When the reaction AsH3(g) → AsH2* + H* (dissociative adsorption) at the two atoms of one dimer (bare Si and bare Si) on otherwise Cl-passivated Si(001)-2×1 surface (2.36 nm² cell) is calculated with r²SCAN+rVV10 (remark: not checked against measurements), the adsorption energy before reaction (negative if bound) is -1.17 eV and the reaction energy (from the separated reactants to the product) is -2.67 eV.